Calculated properties

When the aqueous cleavage of the Si-O bond of Si(OH)3-OSiH3 (a cluster model of SiO2) by F⁻ (3 further explicit waters, etchant at 1 mol/L, associative path) is calculated with ωB97M-V/C-PCM//B3LYP-D4 (remark: this method missed its lab check), the G_rel of the reactant complex (RC) at 25 °C, with the infinitely separated reactants set to zero is 1.5 kJ/mol, the ΔG of TS1 for Si-F bond formation at 25 °C with respect to the separate reactants is 31.1 kJ/mol, the ΔG_IM relative to the sum of the isolated reactants (adduct intermediate, T = 25 °C) is 18.5 kJ/mol, the Gibbs free energy change ΔG on going from the separated reactants to the second TS (Si–O scission) at 25 °C is 52.3 kJ/mol and the ΔG of the product complex vs. separated reactants (25 °C) is 17.1 kJ/mol.

We ran r2SCAN-D4/SMD//B3LYP-D4 on In–P bond cleavage in InCl₂(H₂O)-PH₂ (a cluster model of InP) by OH⁻ in aqueous solution (3 further explicit waters, etchant at 1 mol/L, hydrolysis) (remark: this method missed its lab check; includes the metal's uptake of water; the metal may hold too few waters) and found that its G_rel of the reactant complex (RC) at 25 °C, with the infinitely separated reactants set to zero is -40.9 kJ/mol, its Gibbs energy of the first transition state relative to the separated reactants (3 H transfers, 25 °C) is 41.9 kJ/mol, its relative Gibbs free energy of the intermediate at 25 °C (bond not yet cleaved, nothing new on the metal centre apart from water, separated reactants = 0) is -10.1 kJ/mol, its Gibbs free energy change ΔG on going from the separated reactants to the second TS (In–P scission) at 25 °C is -0.9 kJ/mol and its ΔG of the product complex vs. separated reactants (25 °C) is -7.5 kJ/mol.

When the aqueous-phase F⁻ attack that cleaves the Si–N bond of the SiN_x model cluster Si(OH)₃-NHSi(OH)₃ (3 further explicit waters, etchant at 1 mol/L, associative path) is calculated with ωB97M-V/C-PCM//B3LYP-D4 (remark: this method missed its lab check), the G_rel of the reactant complex (RC) at 25 °C, with the infinitely separated reactants set to zero is -1.9 kJ/mol, the ΔG of TS1 for Si-F bond formation at 25 °C with respect to the separate reactants is 27.1 kJ/mol, the Gibbs energy change from the separated reactants to the first intermediate (adduct) at 25 °C is 13.7 kJ/mol, the ΔG‡(TS2, H transfer) measured from the separated reactants at 25 °C is 41.0 kJ/mol, the Gibbs free energy change from the separated reactants to the second intermediate, an adduct, at 25 °C is 7.3 kJ/mol and the G(TS3, Si-N breaking + H transfer) − G(separated reactants) at 25 °C is 21.5 kJ/mol.

We ran r2SCAN-D4/SMD//B3LYP-D4 on Sn–O bond cleavage in Sn(OH)₃-OSn(OH)₃ (a cluster model of SnO₂) by F⁻ in aqueous solution (no further explicit waters, etchant at 1 mol/L, a path on which the metal first binds the new group) (remark: this method missed its lab check; includes the metal's uptake of water; the metal may hold too few waters; with so few waters the separated reactants lie too high, so the etchant seems too reactive; forms with a further bridge, which can be much lower, were left out) and found that its G_rel of the reactant complex (RC) at 25 °C, with the infinitely separated reactants set to zero is -61.9 kJ/mol, its ΔG(INT) relative to isolated reactants (bond unbroken, new metal-bound group other than H₂O, T = 25 °C) is -128.4 kJ/mol, its Gibbs free energy change ΔG on going from the separated reactants to the second TS (Sn–O scission) at 25 °C is -23.8 kJ/mol and its ΔG of the product complex vs. separated reactants (25 °C) is -31.9 kJ/mol.

When the aqueous cleavage of the Si-N bond of Si(NHSiH3)3-NH2 (a cluster model of silicon nitride) by water (helped by ethylenediamine) (3 further explicit waters, etchant at 1 mol/L, associative path) is calculated with r2SCAN-D4/SMD//B3LYP-D4 (remark: this method missed its lab check), the G_rel of the reactant complex (RC) at 25 °C, with the infinitely separated reactants set to zero is 16.5 kJ/mol, the ΔG_TS1 referenced to the separate reactants (Si–O bond making and H transfer, T = 25 °C) is 53.8 kJ/mol, the Gibbs energy change from the separated reactants to the first intermediate (adduct) at 25 °C is 44.6 kJ/mol, the ΔG‡(TS2, H transfer) measured from the separated reactants at 25 °C is 43.1 kJ/mol, the Gibbs free energy change from the separated reactants to the second intermediate, an adduct, at 25 °C is 11.5 kJ/mol and the ΔG of the product complex vs. separated reactants (25 °C) is -50.3 kJ/mol.

When hydrolytic Ge–F scission in Ge(OH)₃-F by H₃O⁺ under acidic aqueous conditions (3 further explicit waters, etchant at 1 mol/L, associative path) is calculated with LC-ωPBE-D3(BJ)/SMD//B3LYP-D4 (remark: this method missed its lab check; probably too high, as the hydronium must stay beside the bond), the G_rel of the reactant complex (RC) at 25 °C, with the infinitely separated reactants set to zero is 33.4 kJ/mol, the ΔG of TS1 for Ge-O bond formation at 25 °C with respect to the separate reactants is 44.5 kJ/mol, the ΔG_IM relative to the sum of the isolated reactants (adduct intermediate, T = 25 °C) is 38.2 kJ/mol, the Gibbs free energy of TS2 (Ge–F bond cleavage with 2 H transfers) relative to the separated reactants at 25 °C is 72.6 kJ/mol and the ΔG of the product complex vs. separated reactants (25 °C) is 41.9 kJ/mol.

When the cleavage of the B–F bond of [B(OH)F₂-F]⁻ by OH⁻ in water (3 further explicit waters, etchant at 1 mol/L, dissociative path) is calculated with ωB97M-V/C-PCM//B3LYP-D4 (remark: this method missed its lab check; continuum solvation is poor at so high a charge), the G_rel of the reactant complex (RC) at 25 °C, with the infinitely separated reactants set to zero is 29.5 kJ/mol, the Gibbs energy of the first transition state relative to the separated reactants (B-F breaks, 25 °C) is 84.7 kJ/mol, the ΔG of INT relative to isolated reactants at 25 °C (bond broken, vacated site empty) is 64.2 kJ/mol, the G_rel(TS2) at 25 °C (B–O bond making, isolated reactants = 0) is 88.0 kJ/mol and the ΔG of the product complex vs. separated reactants (25 °C) is -1.6 kJ/mol.

When the aqueous cleavage of the Si-N bond of SiF3-N(SiH3)2 (a cluster model of silicon nitride) by HF with acetic acid (3 further explicit waters, etchant at 1 mol/L, its parts already together, associative path) is calculated with ωB97M-V/SMD//B3LYP-D4 (remark: this method missed its lab check), the G_rel of the reactant complex (RC) at 25 °C, with the infinitely separated reactants set to zero is 25.6 kJ/mol, the ΔG_TS1 referenced to the separate reactants (Si–F bond making and H transfer, T = 25 °C) is 27.7 kJ/mol, the Gibbs energy change from the separated reactants to the first intermediate (adduct) at 25 °C is -6.4 kJ/mol, the ΔG‡(TS2, H transfer) measured from the separated reactants at 25 °C is 24.1 kJ/mol, the Gibbs free energy change from the separated reactants to the second intermediate, an adduct, at 25 °C is 1.2 kJ/mol and the ΔG(TS3, Si–O formation) vs. separated reactants at 25 °C is 9.8 kJ/mol.

We ran r2SCAN-D4/SMD//B3LYP-D4 on the aqueous oxidation of the Si-Si bond of Si(BH3⁻)(SiH3)(OH)-SiH3 (a cluster model of silicon with boron) by HO2⁻ (3 further explicit waters, etchant at 1 mol/L, multistep oxidation) (remark: this method missed its lab check; continuum solvation is poor at so high a charge) and found that its G_rel of the reactant complex (RC) at 25 °C, with the infinitely separated reactants set to zero is 9.4 kJ/mol, its ΔG of TS1 for Si-O bond formation at 25 °C with respect to the separate reactants is 33.7 kJ/mol, its free energy ΔG_int at 25 °C of the reaction intermediate prior to bond scission relative to the free reactants is 28.7 kJ/mol, its relative free energy ΔG of transition state 2 (Si–O formation with rupture of Si–Si and O–O) at 25 °C with the separated reactants taken as zero is 22.6 kJ/mol and its ΔG of the product complex vs. separated reactants (25 °C) is -499.7 kJ/mol.

When the aqueous cleavage of the Si-O bond of Si(CH3)(OH)2-OSiH3 (a cluster model of a low-k organosilicate) by NH2OH (by its O) (3 further explicit waters, etchant at 1 mol/L, associative path) is calculated with ωB97M-V/C-PCM//B3LYP-D4 (remark: this method missed its lab check), the G_rel of the reactant complex (RC) at 25 °C, with the infinitely separated reactants set to zero is 26.4 kJ/mol, the ΔG of TS1 for Si-O bond formation at 25 °C with respect to the separate reactants is 62.3 kJ/mol, the ΔG_IM relative to the sum of the isolated reactants (adduct intermediate, T = 25 °C) is 56.1 kJ/mol, the Gibbs free energy change ΔG on going from the separated reactants to the second TS (Si–O scission) at 25 °C is 101.0 kJ/mol and the ΔG of the product complex vs. separated reactants (25 °C) is 44.6 kJ/mol.

When neutral aqueous hydrolysis of Ge(OH)₃–OGeH₃ (a cluster mimicking GeO₂) at the Ge–O bond (3 further explicit waters, in pure water, associative path) is calculated with r2SCAN-D4/SMD//B3LYP-D4 (remark: this method missed its lab check), the G_rel of the reactant complex (RC) at 25 °C, with the infinitely separated reactants set to zero is 9.9 kJ/mol, the Gibbs energy change from the separated reactants to the first intermediate (adduct) at 25 °C is 28.4 kJ/mol, the Gibbs free energy change from the separated reactants to the second intermediate, an adduct, at 25 °C is 48.2 kJ/mol, the relative free energy ΔG of the adduct INT3 at 25 °C with the separated reactants as reference is 28.8 kJ/mol, the TS4 Gibbs energy ΔG referenced to the separate reactants at 25 °C (Ge–O bond rupture) is 32.8 kJ/mol and the ΔG of the product complex vs. separated reactants (25 °C) is 11.4 kJ/mol.

We ran r2SCAN-D4/SMD//B3LYP-D4 on aqueous In–O hydrolysis (cluster: In(OH)₂(H₂O)-OIn(OH)₂(H₂O), model for: In₂O₃, reagent: H2O, assisting species: NH₃) (3 further explicit waters, etchant at 1 mol/L, hydrolysis) (remark: this method missed its lab check; includes the metal's uptake of water; the metal may hold too few waters; forms with a further bridge, which can be much lower, were left out) and found that its G_rel of the reactant complex (RC) at 25 °C, with the infinitely separated reactants set to zero is -58.8 kJ/mol, its free energy change from the separate reactants to the In-O bond-breaking transition state at 25 °C is -20.0 kJ/mol and its ΔG of the product complex vs. separated reactants (25 °C) is -27.6 kJ/mol.

When the aqueous oxidation of the Si-Si bond of Si(SiH3)(NH2)(OH)-SiH3 (a cluster model of silicon with nitrogen) by peracetic acid (3 further explicit waters, etchant at 1 mol/L, multistep oxidation) is calculated with PBE0-D3(BJ)/SMD//B3LYP-D4 (remark: this method missed its lab check), the G_rel of the reactant complex (RC) at 25 °C, with the infinitely separated reactants set to zero is 12.7 kJ/mol, the ΔG of TS1 for Si-O bond formation at 25 °C with respect to the separate reactants is 41.7 kJ/mol, the ΔG_IM relative to the sum of the isolated reactants (adduct intermediate, T = 25 °C) is -6.2 kJ/mol, the Gibbs energy of the second transition state relative to the separated reactants (2 Si-O bonds form, Si-Si breaks and O-O breaks, 25 °C) is 17.4 kJ/mol and the ΔG of the product complex vs. separated reactants (25 °C) is -522.6 kJ/mol.

We ran r2SCAN-D4/SMD//B3LYP-D4 on the aqueous cleavage of the Ge-S bond of Ge(OH)3-SGeH3 (a cluster model of sulfur-passivated germanium) by F⁻ (3 further explicit waters, etchant at 1 mol/L, associative path) (remark: this method missed its lab check) and found that its G_rel of the reactant complex (RC) at 25 °C, with the infinitely separated reactants set to zero is 9.2 kJ/mol, its ΔG of TS1 for Ge-F bond formation at 25 °C with respect to the separate reactants is 29.8 kJ/mol, its ΔG_IM relative to the sum of the isolated reactants (adduct intermediate, T = 25 °C) is 10.4 kJ/mol, its Gibbs free energy change ΔG on going from the separated reactants to the second TS (Ge–S scission) at 25 °C is 37.7 kJ/mol and its ΔG of the product complex vs. separated reactants (25 °C) is 26.9 kJ/mol.

When Si–C bond cleavage in Si(NH₂)₃-CH₂SiH₃ (a cluster model of SiCN) by HF₂⁻ in aqueous solution (3 further explicit waters, etchant at 1 mol/L, associative path) is calculated with LC-ωPBE-D3(BJ)/SMD//B3LYP-D4 (remark: this method missed its lab check), the G_rel of the reactant complex (RC) at 25 °C, with the infinitely separated reactants set to zero is 14.1 kJ/mol, the ΔG of TS1 for Si-F bond formation at 25 °C with respect to the separate reactants is 29.1 kJ/mol, the Gibbs energy change from the separated reactants to the first intermediate (adduct) at 25 °C is -13.4 kJ/mol, the relative Gibbs energy of TS2 (Si-O formation and H transfer, 25 °C, separated reactants = 0) is 73.8 kJ/mol, the Gibbs free energy change from the separated reactants to the second intermediate, an adduct, at 25 °C is -0.6 kJ/mol and the Gibbs energy of the third transition state relative to the separated reactants (Si-C breaks and H transfer, 25 °C) is 103.6 kJ/mol.

When Ga–P bond cleavage in Ga(OH)₂(H₂O)-PH₂ (a cluster model of GaP) by HF₂⁻ in aqueous solution (3 further explicit waters, etchant at 1 mol/L, a path on which the metal first binds the new group) is calculated with PBE0-D3(BJ)/SMD//B3LYP-D4 (remark: this method missed its lab check; includes the metal's uptake of water; the metal may hold too few waters), the G_rel of the reactant complex (RC) at 25 °C, with the infinitely separated reactants set to zero is -14.1 kJ/mol, the ΔG_TS1 referenced to the separate reactants (Ga–F bond making and H transfer, T = 25 °C) is 22.1 kJ/mol, the Gibbs free energy at 25 °C of intermediate Int1 (after the metal binds a new ligand other than water, before bond cleavage) referenced to the infinitely separated reactants is -25.8 kJ/mol, the ΔG‡(TS2, H transfer) measured from the separated reactants at 25 °C is 24.4 kJ/mol, the G(INT2) − G(separated reactants) at 25 °C (bond intact, new non-aqua ligand on the metal) is 3.2 kJ/mol and the ΔG of the product complex vs. separated reactants (25 °C) is -34.2 kJ/mol.

When Ge-O bond cleavage in GeH₃-OH by HF₂⁻ in aqueous solution (3 further explicit waters, etchant at 1 mol/L, associative path) is calculated with PBE0-D3(BJ)/SMD//B3LYP-D4 (remark: this method missed its lab check), the G_rel of the reactant complex (RC) at 25 °C, with the infinitely separated reactants set to zero is 17.7 kJ/mol, the ΔG_IM relative to the sum of the isolated reactants (adduct intermediate, T = 25 °C) is 24.2 kJ/mol and the ΔG of the product complex vs. separated reactants (25 °C) is 13.5 kJ/mol.

We ran ωB97M-V/C-PCM//B3LYP-D4 on Nb–O bond cleavage in NbO(OH)₂-ONbO(OH)₂ (a cluster model of Nb₂O₅) by F⁻ in aqueous solution (3 further explicit waters, etchant at 1 mol/L, a path on which the metal first binds the new group) (remark: this method missed its lab check; includes the metal's uptake of water; the metal may hold too few waters; forms with a further bridge, which can be much lower, were left out) and found that its G_rel of the reactant complex (RC) at 25 °C, with the infinitely separated reactants set to zero is -21.8 kJ/mol, its ΔG of TS1 for Nb-F bond formation at 25 °C with respect to the separate reactants is -21.7 kJ/mol, its ΔG(INT) relative to isolated reactants (bond unbroken, new metal-bound group other than H₂O, T = 25 °C) is -74.2 kJ/mol, its Gibbs free energy change ΔG on going from the separated reactants to the second TS (Nb–O scission) at 25 °C is -8.0 kJ/mol and its ΔG of the product complex vs. separated reactants (25 °C) is -34.7 kJ/mol.

We ran ωB97M-V/SMD//B3LYP-D4 on the Si-N cleavage reaction in silicon nitride wet etching by aqueous OH⁻ (model cluster Si(NH₂)₃-N(SiH₃)₂) (3 further explicit waters, etchant at 1 mol/L, associative path) (remark: this method missed its lab check) and found that its G_rel of the reactant complex (RC) at 25 °C, with the infinitely separated reactants set to zero is 33.7 kJ/mol, its ΔG of TS1 for Si-O bond formation at 25 °C with respect to the separate reactants is 60.8 kJ/mol, its ΔG_IM relative to the sum of the isolated reactants (adduct intermediate, T = 25 °C) is 38.6 kJ/mol, its Gibbs free energy change ΔG on going from the separated reactants to the second TS (Si–N scission) at 25 °C is 57.9 kJ/mol and its ΔG of the product complex vs. separated reactants (25 °C) is -19.9 kJ/mol.

When Si–O bond cleavage in Si(OH)₃-OSiF₃ (a cluster model of SiO₂) by F⁻ in aqueous solution (3 further explicit waters, etchant at 1 mol/L, associative path) is calculated with ωB97M-V/SMD//B3LYP-D4 (remark: this method missed its lab check), the G_rel of the reactant complex (RC) at 25 °C, with the infinitely separated reactants set to zero is 8.2 kJ/mol, the ΔG of TS1 for Si-F bond formation at 25 °C with respect to the separate reactants is 24.4 kJ/mol, the ΔG_IM relative to the sum of the isolated reactants (adduct intermediate, T = 25 °C) is -2.4 kJ/mol, the Gibbs free energy change ΔG on going from the separated reactants to the second TS (Si–O scission) at 25 °C is 21.9 kJ/mol and the ΔG of the product complex vs. separated reactants (25 °C) is -9.7 kJ/mol.

When the oxidative attack of H₂O₂ on the Si–Si bond of Si(SiH₃)(OH)F–SiH₃ (a cluster representing silicon) in water (3 further explicit waters, etchant at 1 mol/L, multistep oxidation) is calculated with LC-ωPBE-D3(BJ)/SMD//B3LYP-D4 (remark: this method missed its lab check), the G_rel of the reactant complex (RC) at 25 °C, with the infinitely separated reactants set to zero is 22.1 kJ/mol, the ΔG_IM relative to the sum of the isolated reactants (adduct intermediate, T = 25 °C) is 57.7 kJ/mol, the Gibbs free energy of TS2 (Si–O formation, Si–Si and O–O cleavage, H transfer) relative to the separated reactants at 25 °C is 112.8 kJ/mol and the ΔG of the product complex vs. separated reactants (25 °C) is -520.8 kJ/mol.

We ran ωB97M-V/C-PCM//B3LYP-D4 on Si-Si scission by HF(aq) (Si model cluster: SiH₂(OH)-SiH₂OH) (3 further explicit waters, etchant at 1 mol/L, associative path) (remark: this method missed its lab check) and found that its G_rel of the reactant complex (RC) at 25 °C, with the infinitely separated reactants set to zero is 24.0 kJ/mol, its ΔG of TS1 for Si-F bond formation at 25 °C with respect to the separate reactants is 59.4 kJ/mol, its Gibbs energy change from the separated reactants to the first intermediate (adduct) at 25 °C is 53.6 kJ/mol, its G_rel of the second TS (Si–Si bond rupture, 25 °C, zero at the isolated reactants) is 62.5 kJ/mol, its ΔG of the second intermediate vs. separated reactants (bond broken, new group bound to the center, 25 °C) is 47.5 kJ/mol and its Gibbs free energy change at 25 °C from the separated reactants to the third transition state (4 H transfers) is 64.0 kJ/mol.

When the aqueous cleavage of the Si-N bond of Si(NH2)2(OH)-NHSiH3 (a cluster model of silicon nitride) by OH⁻ (no further explicit waters, etchant at 1 mol/L, associative path) is calculated with ωB97M-V/SMD//B3LYP-D4 (remark: this method missed its lab check; with so few waters the separated reactants lie too high, so the etchant seems too reactive), the G_rel of the reactant complex (RC) at 25 °C, with the infinitely separated reactants set to zero is -29.5 kJ/mol, the ΔG_TS1 referenced to the separate reactants (Si–O bond making and H transfer, T = 25 °C) is 30.7 kJ/mol, the ΔG_IM relative to the sum of the isolated reactants (adduct intermediate, T = 25 °C) is -10.9 kJ/mol, the relative Gibbs energy of TS2 (Si-N cleavage and H transfer, 25 °C, separated reactants = 0) is 40.6 kJ/mol and the ΔG of the product complex vs. separated reactants (25 °C) is -44.1 kJ/mol.

We ran ωB97M-V/SMD//B3LYP-D4 on the aqueous cleavage of the Sn-O bond of Sn(OH)3-OIn(OH)2(H2O) (a cluster model of an oxide of In, Ga, Zn or Sn, such as IGZO or ITO) by F⁻ (3 further explicit waters, etchant at 1 mol/L, a path on which the metal first binds the new group) (remark: this method missed its lab check; includes the metal's uptake of water; the metal may hold too few waters; forms with a further bridge, which can be much lower, were left out) and found that its G_rel of the reactant complex (RC) at 25 °C, with the infinitely separated reactants set to zero is -50.7 kJ/mol, its ΔG of TS1 for Sn-F bond formation at 25 °C with respect to the separate reactants is -31.5 kJ/mol, its ΔG(INT) relative to isolated reactants (bond unbroken, new metal-bound group other than H₂O, T = 25 °C) is -90.9 kJ/mol, its Gibbs free energy change ΔG on going from the separated reactants to the second TS (Sn–O scission) at 25 °C is -49.9 kJ/mol and its ΔG of the product complex vs. separated reactants (25 °C) is -53.1 kJ/mol.

We ran PBE0-D3(BJ)/SMD//B3LYP-D4 on the aqueous cleavage of the Si-O bond of Si(OH)3-OH by H2O2 (keeping its O-O bond) (3 further explicit waters, etchant at 1 mol/L, associative path) (remark: this method missed its lab check) and found that its G_rel of the reactant complex (RC) at 25 °C, with the infinitely separated reactants set to zero is 13.1 kJ/mol, its Gibbs energy change from the separated reactants to the first intermediate (adduct) at 25 °C is 72.1 kJ/mol, its Gibbs free energy change from the separated reactants to the second intermediate, an adduct, at 25 °C is 65.8 kJ/mol, its relative free energy ΔG of the adduct INT3 at 25 °C with the separated reactants as reference is 64.5 kJ/mol, its G(TS3, Si-O breaking) − ΣG(isolated reactants) at 25 °C is 69.9 kJ/mol and its ΔG of the product complex vs. separated reactants (25 °C) is 25.8 kJ/mol.

We ran PBE0-D3(BJ)/SMD//B3LYP-D4 on the HF-assisted Si(NH₂)₃-N(SiH₃)₂ + H2O reaction (aqueous Si–N cleavage, silicon nitride cluster model) (3 further explicit waters, etchant at 1 mol/L, associative path) (remark: this method missed its lab check) and found that its G_rel of the reactant complex (RC) at 25 °C, with the infinitely separated reactants set to zero is -5.8 kJ/mol, its ΔG of TS1 for Si-O bond formation at 25 °C with respect to the separate reactants is 29.5 kJ/mol, its Gibbs energy change from the separated reactants to the first intermediate (adduct) at 25 °C is -1.1 kJ/mol, its Gibbs energy ΔG at 25 °C of transition state 2 (2 hydrogen transfers) referenced to infinitely separated reactants is 6.7 kJ/mol, its Gibbs free energy change from the separated reactants to the second intermediate, an adduct, at 25 °C is 0.5 kJ/mol and its Gibbs free energy change at 25 °C from the separated reactants to the third transition state (2 H transfers) is 7.0 kJ/mol.

When the aqueous reaction Si(NHSiH₃)₂(NH₂)-NH₂ + HF + H₃O⁺ (Si–N cleavage, silicon nitride cluster model) (3 further explicit waters, etchant at 1 mol/L, its parts already together, associative path) is calculated with ωB97M-V/SMD//B3LYP-D4 (remark: this method missed its lab check), the G_rel of the reactant complex (RC) at 25 °C, with the infinitely separated reactants set to zero is -25.1 kJ/mol, the Gibbs free energy of the first transition state (Si-F bond formation and 2 H transfers) relative to the separated reactants at 25 °C is -15.2 kJ/mol, the Gibbs energy change from the separated reactants to the first intermediate (adduct) at 25 °C is -56.9 kJ/mol, the Gibbs free energy change from the separated reactants to the second intermediate, an adduct, at 25 °C is -103.1 kJ/mol and the ΔG of the product complex vs. separated reactants (25 °C) is -155.6 kJ/mol.

When the aqueous cleavage of the Si-N bond of Si(OH)3-N(SiH3)2 (a cluster model of silicon nitride) by water (helped by ethylenediamine) (3 further explicit waters, etchant at 1 mol/L, associative path) is calculated with r2SCAN-D4/SMD//B3LYP-D4 (remark: this method missed its lab check), the G_rel of the reactant complex (RC) at 25 °C, with the infinitely separated reactants set to zero is -7.7 kJ/mol, the ΔG_TS1 referenced to the separate reactants (Si–O bond making and H transfer, T = 25 °C) is 47.9 kJ/mol, the Gibbs energy change from the separated reactants to the first intermediate (adduct) at 25 °C is 30.4 kJ/mol, the ΔG‡(TS2, H transfer) measured from the separated reactants at 25 °C is 51.7 kJ/mol, the Gibbs free energy change from the separated reactants to the second intermediate, an adduct, at 25 °C is 50.3 kJ/mol and the ΔG of the product complex vs. separated reactants (25 °C) is -34.7 kJ/mol.

We ran LC-ωPBE-D3(BJ)/SMD//B3LYP-D4 on the oxidative attack of H₂O₂ on the Si–Si bond of SiH₂(OH)–Si(OH)₃ (a cluster representing silicon) in water (3 further explicit waters, etchant at 1 mol/L, multistep oxidation) (remark: this method missed its lab check) and found that its G_rel of the reactant complex (RC) at 25 °C, with the infinitely separated reactants set to zero is 16.0 kJ/mol, its ΔG_IM relative to the sum of the isolated reactants (adduct intermediate, T = 25 °C) is 80.4 kJ/mol, its Gibbs free energy of TS2 (Si–O formation, Si–Si and O–O cleavage, H transfer) relative to the separated reactants at 25 °C is 102.7 kJ/mol and its ΔG of the product complex vs. separated reactants (25 °C) is -562.9 kJ/mol.

We ran PBE0-D3(BJ)/SMD//B3LYP-D4 on aqueous H₂O₂ oxidation of the Ge–H bond in the SiGe model cluster Ge(GeH₃)₂(SiH₃)–H (3 further explicit waters, etchant at 1 mol/L, one-step oxidation) (remark: this method missed its lab check) and found that its G_rel of the reactant complex (RC) at 25 °C, with the infinitely separated reactants set to zero is 25.2 kJ/mol, its Gibbs free energy of activation relative to the separated reactants at 25 °C (Ge–O and H–O forming, Ge–H and O–O breaking, 4 H transferred) is 120.6 kJ/mol and its ΔG of the product complex vs. separated reactants (25 °C) is -330.1 kJ/mol.

When the In(OH)₂(H₂O)-NH₂ + H₂O₂ reaction in water (In–N bond oxidation, cluster model of InN) (3 further explicit waters, etchant at 1 mol/L, multistep oxidation) is calculated with ωB97M-V/C-PCM//B3LYP-D4 (remark: this method missed its lab check; includes the metal's uptake of water; the metal may hold too few waters), the G_rel of the reactant complex (RC) at 25 °C, with the infinitely separated reactants set to zero is -24.6 kJ/mol, the ΔG of TS1 for In-O bond formation at 25 °C with respect to the separate reactants is 29.7 kJ/mol, the ΔG(INT) relative to isolated reactants (bond unbroken, new metal-bound group other than H₂O, T = 25 °C) is -18.1 kJ/mol and the ΔG of the product complex vs. separated reactants (25 °C) is -103.3 kJ/mol.

When the reaction of the F⁻ ion with SiH(SiH₃)₂-H (a cluster model of Si) in water that breaks the Si-H bond (4 further explicit waters, etchant at 1 mol/L, associative path) is calculated with PBE0-D3(BJ)/SMD//B3LYP-D4 (remark: this method missed its lab check), the G_rel of the reactant complex (RC) at 25 °C, with the infinitely separated reactants set to zero is 28.5 kJ/mol, the ΔG of TS1 for Si-F bond formation at 25 °C with respect to the separate reactants is 72.3 kJ/mol, the ΔG_IM relative to the sum of the isolated reactants (adduct intermediate, T = 25 °C) is 56.3 kJ/mol, the ΔG_TS2 (Si-H breaking + H transfer, T = 25 °C, relative to the free reactants) is 105.2 kJ/mol and the ΔG of the product complex vs. separated reactants (25 °C) is 9.2 kJ/mol.